Calculated properties

We ran r2SCAN+rVV10 on the reaction O-WF5* + MeOH → O-WF4(OMe)* + HF (co-reactant's ligand exchange; following O-H* + WF6 → O-WF5* + HF; the grafted W is bonded to one O of the surface) on hydroxylated α-cristobalite SiO$_2$(101) (single silanols, 4.9 OH/nm²) (1.63 nm² cell) and found that its ZPE contribution to E$_a$ (from the adsorbed state) is -0.10 eV, its ΔZPE (separated reactants → transition state) is -0.04 eV, its zero-point correction to the adsorption energy of the unreacted molecule is 0.07 eV and its zero-point energy correction to the reaction energy (separated reactants to separated products) is -0.05 eV.
We ran r2SCAN+rVV10 on the reaction F* + H* → HF(g) (recombinative desorption) at neighbouring atoms of two dimers in one row (Ge-F and Ge-H) on otherwise bare Ge(001)-(2×1) (2.56 nm² cell) and found that its ΔE$_{ZPE}$ of activation is -0.09 eV and its zero-point vibrational energy (ZPVE) correction to the reaction energy for forming the separated products is -0.01 eV.
We ran r2SCAN+rVV10 on the etch step (*Si)3Si(CH3) + HCl(g) → (*Si)3SiCl + CH4(g) (HCl replacing CH3) on Si(111), with one CH3 on each top Si atom (1.15 nm² cell) and found that its zero-point vibrational energy (ZPVE) correction to the barrier height from the adsorbed state is 0.05 eV, its ΔZPE (separated reactants → TS) is 0.07 eV, its ΔZPE for reactant adsorption is 0.03 eV and its zero-point energy correction to the reaction energy from separated reactants to separated products is 0.07 eV.